With RPBE//rev-vdW-DF2, we obtain for splitting of chemisorbed SiBrCl$_2$ into adsorbed SiCl$_2$ and a bromine adatom on Si-terminated C54-type TiSi$_2$(111) (remark: not checked against measurements) an energy change of the surface reaction, each species adsorbed on its own of -0.03 eV.

Calculations on the Σ51 (117)[1-10] symmetric tilt grain boundary in rock-salt TiN with r²SCAN yield a minimum N-N distance of 2.81 Å, a minimum N-Ti distance of 1.86 Å and a minimum Ti-Ti distance of 2.84 Å.

Calculations on gaseous TiEt(NMe2)3 with PBE0-D3(BJ) yield an interatomic distance between the central titanium atom and the carbon atom of the ligand of 2.112 Å, an interatomic distance between the central titanium atom and the nitrogen atom of the ligand of 1.889 Å, an intrinsic atomic orbital charge on the central Ti of 1.31 e and a net atomic charge of the central titanium atom by Bader partitioning of 2.05 e.

Calculations on the band of the Si-H stretch of SiH2 bonded to two Si (4 modes per cell) at the reacting site before the step H* + H* → H2(g) (with one atom from each of two neighbouring top atoms that aren't dimerised (SiH-H and SiH-H); each site atom also has an outer H) on hydrogen-terminated Si(001) 2×1 surface (2.4 nm² per periodic cell) with rev-vdW-DF2 yield an average bond length for the stretching mode of 1.501 Å.

Calculations on the ligand transfer F* + Si(CH3)4 → CH3* + SiF(CH3)3, which hands CH3 to a top Ga atom (originally bonded to 3 F and 2 O) on fluorinated β-Ga$_2$O$_3$(010) with 11.6 F/nm² (1.37 nm² slab cell) with rev-vdW-DF2//r2SCAN+rVV10 (remark: not checked against measurements; the surface is metastable, as it has a lower form) yield a reactant adsorption energy before reaction (negative means binding) of -0.59 eV, a reaction energy to the adsorbed products, referenced to the separated reactants, excluding desorption of -1.36 eV and a net reaction energy including product desorption, relative to the separated reactants, for the lowest-energy surface form found of -0.83 eV.

With scalar-relativistic MP2, we obtain for a single gas-phase pair of neutral Cl and Te atoms (lowest-energy state found, zero impact parameter, as a function of c.m. collision energy) (remark: not checked against measurements) a closest-approach distance at 1 eV of 1.841 Å, a closest-approach distance at 3 eV of 1.764 Å, a closest-approach distance at 10 eV of 1.609 Å, a closest-approach distance at 30 eV of 1.400 Å, a closest-approach distance at 100 eV of 1.113 Å and a closest-approach distance at 300 eV of 0.837 Å.

With r²SCAN, we obtain for the point defect H$_\text{i}$ in monoclinic ZrO$_2$ (net charge +1 e) (remark: such values missed their lab check) an initial-state O 1s core-level binding energy shift relative to the pristine crystal for an atom 2.9 Å from the defect center of 0.16 eV, an initial-state O 1s core-level binding energy shift relative to the pristine crystal for an atom 3.2 Å from the defect center of 0.13 eV, an initial-state O 1s core-level binding energy shift relative to the pristine crystal for an atom 3.8 Å from the defect center of 0.29 eV, an initial-state O 1s core-level binding energy shift relative to the pristine crystal for an atom 4.2 Å from the defect center of 0.31 eV and an initial-state O 1s core-level binding energy shift relative to the pristine crystal for an atom 4.6 Å from the defect center of 0.31 eV.

With one-shot HSE06 on r2SCAN+rVV10 orbitals and geometries, we obtain for a freestanding HfO$_2$ membrane with (111) faces and 5 cation layers, derived from the centrosymmetric Pbcn polymorph (Miller indices referred to a 4.9 × 5.7 × 5.2 Å cell, NH substituted for O, 2 per 48 Å² surface cell on each side) (remark: this method missed its lab check; it may have no barrier to the lower form; sensitive to the arrangement of H; only metastable; the k-mesh can miss a band edge) an ionisation potential from the bulk valence band maximum at the higher-vacuum-level face of 7.83 eV and an ionisation energy I from bulk E$_v$ at the face with lower E$_{vac}$ of 7.49 eV.

With transition-state theory on r2SCAN+rVV10, we obtain for one O$_2$ molecule on free-standing nanoporous monolayer h-BN (one six-atom ring removed, 6 rim atoms each terminated by one H) (remark: not checked against measurements; the molecule can also react with the sheet; rough, by a factor of ten or more; no tunnelling) a log10 of the number of permeation-barrier crossings per pore per second from feed gas at 1 bar and 25 °C of -12.9, a log10 of the pre-exponential factor in s⁻¹ for permeation per pore from the gas at 1 bar and 25 °C of 4.5, a log10 of the number of permeation-barrier crossings per pore per second from feed gas at 1 bar and 400 °C of -2.7 and a log10 of the pre-exponential factor in s⁻¹ for permeation per pore from the gas at 1 bar and 400 °C of 5.0.

Calculations on wurtzite Al$_{0.75}$Sc$_{0.25}$N alloyed with La at 8.33% of the cation sites ((0001) film with ε$_{xx}$ = ε$_{yy}$ = 0% in the film plane, one Al$_{32}$Sc$_{12}$La$_4$N$_{48}$ SQS supercell, all dipoles reversed together via the layered hexagonal structure) with r2SCAN+rVV10 (remark: this method missed its lab check; real films switch at far lower fields) yield an intrinsic coercive field for forward switching, from the steepest slope of the energy path of 29.2 MV/cm and an intrinsic switching field from the maximum slope of the energy path, backward of 28.1 MV/cm.

With r²SCAN, we obtain for an In atom (bonded to 6 O; 3.01 Å from the defect) at interstitial H (charge -1; as H on metal; nearest metals In at 1.8 Å, In at 2.0 Å, In at 2.8 Å, In at 3.0 Å and In at 3.4 Å) in amorphous multicomponent oxide with In, Ga and Zn cations in a mole ratio of 3:1:2 (remark: such values missed their lab check, which had only other elements; a learned potential made the glass; usually not the lowest form at this charge; includes a lasting rearrangement of the glass) a ¹¹⁵In nuclear quadrupole coupling constant (C_Q) of 172 MHz and a η$_Q$ of 0.44.

Calculations on the aqueous [ZrCl(OH)$_2$(H$_2$O)$_3$]⁺ ion (singlet state, distorted octahedral geometry) with ωB97M-V/SMD//B3LYP-D4 with no outer waters yield a HOMO energy of -10.741 eV, an orbital energy of the possibly diffuse LUMO of 0.392 eV, an implicit solvation energy of -426.3 kJ mol⁻¹ and an electric dipole moment with respect to the center of mass of 18.37 D.

Calculations on an adlayer of NO on the Si-terminated (10$\bar{1}$2) surface of TaSi$_2$ (slab cell with a surface area of 1.53 nm²) with r2SCAN+rVV10//rev-vdW-DF2 (remark: not checked against measurements; the surface itself rearranges; at best metastable in rev-vdW-DF2; may be too high, as it was run without spin) yield an average chemisorption or physisorption energy per adsorbate at 5.2 per nm², negative if bound of -2.56 eV and an average chemisorption or physisorption energy per adsorbate at 6.5 per nm², negative if bound of -2.51 eV.

With r2SCAN-D4//PBE0-D3(BJ), we obtain for the gas-phase reaction TiCl4 + HF → TiFCl3 + HCl (remark: not checked against measurements) a ΔH(298 K) of reaction of -26.6 kJ mol⁻¹.

With r2SCAN+rVV10, we obtain for the reaction TiCl4 → TiCl4* (between the inhibitors) at a full inhibitor layer of bis(dimethylamino)dimethylsilane (bound by SiMe2(NMe2)2 → SiC6H17N2* + ½ H2; 1.9 per nm²) on bare Ru(0001) (1.57 nm² cell) (remark: not checked against measurements; the adsorbed precursor is ionized, so this holds only at about one per cell; the inhibitors move aside, over an unknown barrier; the top may be a constrained point on the way into the layer) a reaction barrier from the adsorbed state of 0.03 eV.

Calculations on the ligand transfer F* + AlCl2(CH3) → Cl* + AlFCl(CH3), which hands Cl to a top Si atom (originally bonded to 3 O and 1 F) on α-cristobalite SiO$_2$(101), θ(F) = 4.9 nm⁻² (1.63 nm² slab cell) with r2SCAN+rVV10 yield a zero-point correction to the activation barrier from the adsorbed state of -0.01 eV, a change in zero-point energy from the separated reactants to the transition state of 0.02 eV, a zero-point correction to the adsorption energy before reaction of 0.03 eV and a zero-point vibrational energy correction to the overall reaction energy, separated reactants to separated products of -0.01 eV.

With HSE, we obtain for interstitially incorporated C close to where the SiO$_2$ film meets the 4H-SiC(11$\bar{2}$0) substrate (0.9 Å into the amorphous SiO2 from interface 1, bonded to 1 C + 1 O at charge +2, bonded to 1 O at charge -2) (remark: one site in one model; one charge is only metastable; includes a wider rearrangement of the stack; the defect moves or rebonds away from this site; not converged with the cell's size; its depth differs with its charge; this method missed its lab check; includes rebonding) an offset ΔQ of the potential energy minima in the configuration coordinate diagram, 0/-2 of 10.0 amu^½ Å.

Calculations on a Zn atom (bonded to 4 O; to 5 O without the defect; 3.43 Å from the defect) at interstitial H (charge -1; as H on metal; nearest metals In at 2.0 Å, In at 2.1 Å, Zn at 2.4 Å, Zn at 2.6 Å and Zn at 2.7 Å) in a-InZnO (In:Zn = 1:3) with r²SCAN (remark: such values missed their lab check; a learned potential made the glass; usually not the lowest form at this charge) yield a zinc-67 quadrupolar coupling C_Q of -11.1 MHz and a η$_Q$ of 0.35.

Calculations on the point defect Be$_\text{Al}$ in zinc-blende AlAs (BTE-RTA, T = 300 K, q = -1, n$_{def}$ = 1e20 cm⁻³, carrier-phonon scattering not included) with r2SCAN + T-matrix and Boltzmann transport (remark: this method missed its lab check on dopants that give free carriers; the defect's scattering is probably a little low) yield a frequency at which the cumulative κ$_L$ reaches 50% of its total of 2.2 THz and a mean free path below which phonons carry 50% of the heat of 340 nm.

With GGA-PBEsol, we obtain for the jump of one host Pd atom into a neighboring Pd vacancy in Pd2Si (space group P-62m) (2.97 Å jump with fractional vector 0.26, -0.26, 0, from the 3f Pd site to an equivalent one) (remark: not checked against measurements; the crystal distorts easily, so it may depend on the cell; may depend on the cell's size) an activation barrier for the jump of 2.54 eV.

Calculations on the gas-phase dissociative ionization e⁻ + Fe(C4H6)(CO)2 → Fe(C4H6)(CO) + CO⁺ + 2 e⁻ (ligand: butadiene) with PBE0-D3(BJ)//ωB97X-D3(BJ) (remark: not checked against measurements; a ground state's spin is unsure) yield a thermochemical threshold E$_{th}$(0 K) of 15.19 eV.

With rev-vdW-DF2, we obtain for Mo$_5$Si$_3$(110)-Si surface carrying an atomic F adlayer (slab cell with a surface area of 1.01 nm²) (remark: not checked against measurements; the surface itself rearranges; may be far too high, as forms that rebuild the surface were set aside) an adlayer formation energy per adsorbate at 16.9/nm², with gas-phase F$_2$ as the reference state of -3.50 eV.

With transition-state theory on ωB97M-V//PBE0-D3(BJ), we obtain for the gas-phase reaction SnEtCl3 → SnHCl3 + C2H4 (remark: not checked against measurements) a log10 of the first-order rate coefficient at the high-pressure limit, in s⁻¹, at 200 °C of -22.3, a log10 of the first-order rate coefficient at the high-pressure limit, in s⁻¹, at 300 °C of -16.2 and a log10 of the first-order rate coefficient at the high-pressure limit, in s⁻¹, at 400 °C of -11.8.

With ωB97M-V//ωB97X-D3(BJ), we obtain for the gas-phase ion-pair formation e⁻ + ZnEt(OEt) → Zn(OEt)⁻ + C2H5⁺ + e⁻ (remark: not checked against measurements) a thermochemical threshold E$_{th}$(0 K) of 9.25 eV.

With ωB97M-V/SMD//B3LYP-D4, we obtain for the second transition state in the aqueous cleavage of the Si-Si bond of SiH-Si under the dimer of a nine-atom cage cut from Si(100) and capped with H (a cluster model of silicon) by HF (3 further explicit waters, etchant at 1 mol/L, direct path with no adduct; at this point: 2 H transfers) an IAO charge on the central Si atom of 0.73 e and an IAO partial charge of the leaving silicon atom of -0.27 e.

Calculations on SiHI$_3$(ads) → SiI$_3$(ads) + H(ads) on TiSi(210) (Si termination, b < c < a setting) with rev-vdW-DF2 (remark: not checked against measurements; an adsorbate has partly split) yield an energy change of the surface reaction, each species adsorbed on its own of -0.20 eV.

With r²SCAN, we obtain for the point defect W$_\text{Ti}$ in antiferrodistortive SrTiO$_3$ (charge +2, atom: O with 1 W at 1.91 Å, 1 Ti at 2.08 Å and 4 Sr at 2.72 to 2.92 Å, 1.9 Å from the defect) a ground-state Bader charge of O of -1.26 e and a change in O Bader charge relative to the perfect crystal of 0.05 e.

Calculations on the point defect Cl$_\text{N}$ in wurtzite AlN (charge +1, spin 1/2, about Cs symmetry, nucleus: Al with 4 N at 1.86 to 1.90 Å, 4.91 Å from the atom with the most spin, mean of 2 alike) with DD-PBE0 on HSE06 geometries yield a ²⁷Al nuclear quadrupole coupling constant (NQCC) of 2.51 MHz and a net spin within the atom's Voronoi cell of 0.010 electrons.

With r2SCAN on r2SCAN+rVV10 geometries, we obtain for intact adsorbed SiH3(NiPr2) on clean (0001)-oriented α-Al$_2$O$_3$ surface (surface coverage 0.73 nm⁻²) (remark: at best metastable, as a reacted form is lower) a vacuum-level shift upon adsorption (vs. the adsorbate-free surface) of -0.57 eV.

Calculations on the aqueous reaction HF + Ti(OH)3(OSi(OH)3) → Si(OH)4 + TiF(OH)3 (undissociated molecules at 1 mol/L in pure water, no explicit solvent) with ωB97M-V/C-PCM//B3LYP-D4 (remark: checked against only a few measurements) yield a ΔG of reaction (25 °C) of -42.2 kJ mol⁻¹.

Calculations on AlI$_3$ (space group P2$_1$/c) with rev-vdW-DF2 (remark: not checked against measurements) yield a ΔH$_f$(298 K) from Al(s) and I2(g, 1 bar), harmonic approximation of -0.938 eV per atom.

Calculations on dissociative electron capture by gaseous SiBrI to give SiBr + I⁻ with PBE0-D3(BJ)//ωB97X-D3(BJ) (remark: not checked against measurements) yield a thermochemical threshold E$_{th}$(0 K) of -0.03 eV.